Simulation summary

crystal  symmetry  method  vibrational free energy (50 K) [meV/atom]  vibrational free energy (100 K) [meV/atom]  vibrational free energy (200 K) [meV/atom]  vibrational free energy (298 K) [meV/atom]  vibrational free energy (600 K) [meV/atom]  vibrational free energy (1000 K) [meV/atom]
Ba3V2O3S4  P63  r²SCAN  45  41  24  -3  -125  -344